First-principles data

* Mg3ZnTeSe3 (Imma): optB88-vdW electron effective mass m* 0.50 m_e
* wurtzite aluminum arsenide (P63mc, hexagonal), germanium on the aluminum site (GeAl), 1 in every 18 substituted: PBE+D3(BJ) (remark: doubtful) total magnetic moment per cell 0.231 μ_B, maximum local spin moment 0.019 μ_B